Calculated properties

LaBiAl₂O₆ (space group R32) was studied in MACE-MPA-0 (machine-learned potential), where its formation enthalpy equals -2.83 eV per atom.

Within r²SCAN, Ti₃CN₂ (space group Immm) (-1.2% biaxial strain in the (010) plane) is found to have a maximum first-shell bond length around carbon of 2.142 angstrom and a lattice strain Δd/d_0 of the (010) planes of 0.530 %.

Na₂NiO₂ (space group P2₁/m) was studied in LDA (VWN)+U (remark: doubtful: it includes the strain energy of another functional's geometry), where its total energy with respect to the P3̄m1 structure equals -179.1 meV atom⁻¹.

CuSeO₄ (copper selenate) (space group Cmcm) was studied in GGA-PBEsol, where its maximum local spin moment equals 0.637 Bohr magnetons. Measurements on CuSeO4 (Pnma) find an ordered moment of 0.9 μB (for Cu, 7.2 K).

Within GGA-PBEsol, ZrTiV₂O₈ (space group C222) (-1.5% uniaxial strain along [100], other dimensions held) is found to have an average nearest-neighbour interatomic distance of 1.904 angstrom, a min. V–1NN distance of 1.896 angstrom and a maximum first-shell bond length around vanadium of 1.928 angstrom.

Within GGA-PBEsol, ordered TiSi₀.₆₂₅Ge₀.₃₇₅ (space group P2/m) (+1.5% biaxial strain in the (001) plane) is found to have a cell parameter a of 4.391 angstrom, a unit-cell parameter b of 3.670 angstrom, a length of lattice vector c of 14.89 angstrom, a ρ of 5.152 g/cc, an average nearest-neighbour interatomic distance of 2.603 angstrom and a min. Ti–1NN distance of 2.576 angstrom.

Within PBEsol+D3, Zn₂In₂O₅ (space group P6₃/mmc) (+3% biaxial strain in the (0001) plane, other dimensions held) is found to have a strain-induced change in total energy of 25.38 meV atom⁻¹ and a mean in-plane normal stress in the tension-positive convention of 9.766 GPa.

Co₂Pt₃Ni₃ (space group Pmmm) was studied in GGA-PBE (remark: doubtful: it includes the strain energy of another functional's geometry), where its formation enthalpy equals -0.05 eV per atom.

AuInSn (space group F4̄3m) (on the lattice of PtInSn) was studied in GGA-PBEsol, where its density of states within about 0.2 eV of the Fermi energy equals 0.292 states/eV per atom and its average Fermi velocity equals 11.30 10⁵ m/s.

Cr₂Tl (space group I4/mmm) was studied in DFT-LDA, where its minimum optical phonon frequency ω_min at the Γ point (imaginary modes negative) equals 123.0 cm^-1.

Within SevenNet-0+D3(BJ) (machine-learned potential), Sc2InN3 (space group Immm) is found to have a bulk modulus B_0 of 190 GPa.

Within DFT-LDA, ordered AlP₀.₅Sb₀.₅ (space group R3̄m) is found to have a formation enthalpy of -0.19 eV per atom.

ordered In₀.₅Ga₀.₅Se (space group P6̄m2) was studied in PET-OMat-S+D3(BJ) (machine-learned potential), where its mean atomic volume equals 26.8 Å³/atom.

CoNi₂Ge₆ (space group I4/mmm) (-1% biaxial strain in the (001) plane) was studied in GGA-PBEsol, where its mean atomic volume equals 15.4 Å³/atom.

LiCaHSnO₄ (space group P2₁) was studied in MACE-MPA-0+D3(BJ) (machine-learned potential), where its formation enthalpy equals -2.15 eV per atom.

Within WC, Na₂PO₈F (space group P3) (remark: without LO-TO splitting) is found to have an ω_max(Γ) of 1142 cm^-1.